[r2SCAN+rVV10] MgZnO2 (I41/amd), (001) surface, 10.6 Å film: ionization energy = 4.66 eV
[LDA+U] tausonite (SrTiO₃): polycrystalline longitudinal sound velocity = 8.342 km/s, transverse elastic wave velocity in the polycrystal = 4.878 km/s, Debye temperature (elastic) = 712.2 K; vs experiment: longitudinal speed of sound = 8.03 km/s (perovskite, isotropic aggregate), transverse speed of sound = 4.778 km/s (perovskite, cubic, 298 K, Hill average of single-crystal constants, ultrasonic pulse), Debye temperature = 689.6 K (perovskite, 298 K, from elastic constants, from room-temperature elastic constants)
[PBEsol] YTaMoW3 (R3m): heat of formation = 0.10 eV atom⁻¹
[PBE] Rh, film, in (112̄0) orientation,, approximately 8 Å thick, with Co on the outermost Rh sites: magnetic moment = 1.14 μB per atom
[LDA] rutile RuO₂, neutral interstitial C, periodic cell with 24 atoms: DOS within ~0.4 eV of E_F = 0.494 states/eV per atom
[AM05] K₂SnTe₃ (potassium tin telluride) (Cmce), (001) slab, film thickness 8.8 Å: E_vac − E_CBM = 3.75 eV
[PET-OMat-S (machine-learned potential)] ordered Al₀.₂₅In₀.₇₅N (P4̄3m): average volume per atom = 14.5 Å³/atom
[PBEsol] InBP2 (P3m1), (11-20) surface, 7.2 Å film: E_vac − E_CBM = 4.31 eV
[r2SCAN] hexagonal Gd₂O₃ (P3̄m1), (0001) slab, film thickness 11.5 Å: E_vac − E_CBM = 1.83 eV; vs experiment: Gd2O3 (Ia-3): electron affinity = 2.5 eV
[PBE+D4] ordered Cd₀.₆Hg₀.₄S₀.₈Se₀.₂ (Cm), neutral interstitial S, 30-atom host supercell, chemical potentials taken from the elemental phases (remark: doubtful: it includes the strain energy of another functional's geometry): defect formation enthalpy ΔH_f = 0.99 eV
[PBE+D3(BJ)] wurtzite InN (P6₃mc), (112̄0) slab, film thickness 7.2 Å (remark: doubtful: it includes the strain energy of another functional's geometry): surface formation energy = 1.52 J m⁻²
[PBEsol] ordered In₀.₅Ga₀.₅As₀.₅Sb₀.₅ (R3m): cell parameter a = 4.306 angstrom, cell length c = 21.34 angstrom, D_calc = 5.541 g/cc, nearest-neighbor distance averaged over all atoms = 2.608 angstrom, minimum interatomic distance = 2.580 angstrom